{"compound": "adsorbed Al(CH₂CHCH₂)Cl₂ on Al/Ni-terminated NiAl(110)", "method": "optB88-vdW//rev-vdW-DF2", "remark": "the same calculation in rev-vdW-DF2 missed its lab check on binding energies", "harmonic ΔG_ads at 200 °C, 10 Pa [eV]": -0.50, "harmonic ΔG_ads at 300 °C, 10 Pa [eV]": -0.21, "harmonic ΔG_ads at 400 °C, 10 Pa [eV]": 0.08}
{"compound": "Ru(101̄5) with adsorbed H₂O", "method": "RPBE//rev-vdW-DF2", "remark": "the same calculation in rev-vdW-DF2 missed its lab check on binding energies", "harmonic ΔG_ads at 200 °C, 10 Pa [eV]": 0.65, "harmonic ΔG_ads at 300 °C, 10 Pa [eV]": 0.86, "harmonic ΔG_ads at 400 °C, 10 Pa [eV]": 1.06}
{"compound": "O2 adsorbed on Rh(111)", "method": "rev-vdW-DF2", "remark": "this method missed its lab check on binding energies; some starts fell apart, so it may be short-lived", "harmonic ΔG_ads at 200 °C, 10 Pa [eV]": -0.48, "harmonic ΔG_ads at 300 °C, 10 Pa [eV]": -0.23, "harmonic ΔG_ads at 400 °C, 10 Pa [eV]": 0.02}
{"compound": "H₂O adspecies on the Al termination of Al₃Ta(110)", "method": "r2SCAN+rVV10//rev-vdW-DF2", "remark": "the same calculation in rev-vdW-DF2 missed its lab check on binding energies", "harmonic ΔG_ads at 200 °C, 10 Pa [eV]": 0.44, "harmonic ΔG_ads at 300 °C, 10 Pa [eV]": 0.65, "harmonic ΔG_ads at 400 °C, 10 Pa [eV]": 0.86}
{"compound": "Co(0001) with adsorbed CH₃CH(CH₃)OH", "method": "rev-vdW-DF2", "remark": "this method missed its lab check on binding energies", "harmonic ΔG_ads at 200 °C, 10 Pa [eV]": 0.52, "harmonic ΔG_ads at 300 °C, 10 Pa [eV]": 0.77, "harmonic ΔG_ads at 400 °C, 10 Pa [eV]": 1.01}
{"compound": "HiPr-amd adsorbed on Si-terminated CoSi2(111)", "system": "HiPr-amd: N,N'-diisopropylacetamidine", "method": "optB88-vdW//rev-vdW-DF2", "remark": "the same calculation in rev-vdW-DF2 missed its lab check on binding energies", "harmonic ΔG_ads at 200 °C, 10 Pa [eV]": -0.14, "harmonic ΔG_ads at 300 °C, 10 Pa [eV]": 0.17, "harmonic ΔG_ads at 400 °C, 10 Pa [eV]": 0.47}
{"compound": "NbH3Cp2 adsorbed on Si-terminated NbSi2(10-12)", "method": "optB88-vdW//rev-vdW-DF2", "remark": "the same calculation in rev-vdW-DF2 missed its lab check on binding energies", "harmonic ΔG_ads at 200 °C, 10 Pa [eV]": -0.19, "harmonic ΔG_ads at 300 °C, 10 Pa [eV]": 0.08, "harmonic ΔG_ads at 400 °C, 10 Pa [eV]": 0.36}
{"compound": "CH₃C(CH₃)NH adspecies on the Si termination of Mo₃Si(110)", "method": "optB88-vdW//rev-vdW-DF2", "remark": "the same calculation in rev-vdW-DF2 missed its lab check on binding energies", "harmonic ΔG_ads at 200 °C, 10 Pa [eV]": 0.06, "harmonic ΔG_ads at 300 °C, 10 Pa [eV]": 0.35, "harmonic ΔG_ads at 400 °C, 10 Pa [eV]": 0.64}
{"compound": "cyclo-CH(CH₃)CH₂CH₂CH₂CH₂_ads at the Ir(111) surface", "method": "optB88-vdW//rev-vdW-DF2", "remark": "the same calculation in rev-vdW-DF2 missed its lab check on binding energies", "harmonic ΔG_ads at 200 °C, 10 Pa [eV]": 0.33, "harmonic ΔG_ads at 300 °C, 10 Pa [eV]": 0.59, "harmonic ΔG_ads at 400 °C, 10 Pa [eV]": 0.84}
{"compound": "C2H2 adsorbed on Al-terminated γ-TiAl(110)", "method": "RPBE//rev-vdW-DF2", "remark": "the same calculation in rev-vdW-DF2 missed its lab check on binding energies", "harmonic ΔG_ads at 200 °C, 10 Pa [eV]": -0.65, "harmonic ΔG_ads at 300 °C, 10 Pa [eV]": -0.39, "harmonic ΔG_ads at 400 °C, 10 Pa [eV]": -0.14}
{"compound": "CH₃CHNCH₃ adspecies on the Al termination of RuAl(100)", "method": "optB88-vdW//rev-vdW-DF2", "remark": "the same calculation in rev-vdW-DF2 missed its lab check on binding energies", "harmonic ΔG_ads at 200 °C, 10 Pa [eV]": -0.17, "harmonic ΔG_ads at 300 °C, 10 Pa [eV]": 0.11, "harmonic ΔG_ads at 400 °C, 10 Pa [eV]": 0.39}
{"compound": "W(110) with adsorbed CH₃CH(CH₃)OH", "method": "rev-vdW-DF2", "remark": "this method missed its lab check on binding energies", "harmonic ΔG_ads at 200 °C, 10 Pa [eV]": 0.19, "harmonic ΔG_ads at 300 °C, 10 Pa [eV]": 0.44, "harmonic ΔG_ads at 400 °C, 10 Pa [eV]": 0.68}
{"compound": "adsorbed H₂O on Al/Sc-terminated Al₃Sc(111)", "method": "rev-vdW-DF2", "remark": "this method missed its lab check on binding energies", "harmonic ΔG_ads at 200 °C, 10 Pa [eV]": 0.28, "harmonic ΔG_ads at 300 °C, 10 Pa [eV]": 0.48, "harmonic ΔG_ads at 400 °C, 10 Pa [eV]": 0.68}
{"compound": "PF₃ on the silicon-terminated IrSi(011) surface, Miller index referred to axes b < a < c", "method": "optB88-vdW//rev-vdW-DF2", "remark": "the same calculation in rev-vdW-DF2 missed its lab check on binding energies", "harmonic ΔG_ads at 200 °C, 10 Pa [eV]": 0.02, "harmonic ΔG_ads at 300 °C, 10 Pa [eV]": 0.27, "harmonic ΔG_ads at 400 °C, 10 Pa [eV]": 0.52}
{"compound": "CH3 adsorbed on Si-terminated PtSi(011) (axes b < a < c)", "method": "r2SCAN+rVV10//rev-vdW-DF2", "remark": "the same calculation in rev-vdW-DF2 missed its lab check on binding energies", "harmonic ΔG_ads at 200 °C, 10 Pa [eV]": -1.83, "harmonic ΔG_ads at 300 °C, 10 Pa [eV]": -1.60, "harmonic ΔG_ads at 400 °C, 10 Pa [eV]": -1.36}
{"compound": "SiH2Cl2 adsorbed on Mo(321)", "method": "r2SCAN+rVV10//rev-vdW-DF2", "remark": "the same calculation in rev-vdW-DF2 missed its lab check on binding energies; some starts fell apart, so it may be short-lived", "harmonic ΔG_ads at 200 °C, 10 Pa [eV]": 0.22, "harmonic ΔG_ads at 300 °C, 10 Pa [eV]": 0.46, "harmonic ΔG_ads at 400 °C, 10 Pa [eV]": 0.70}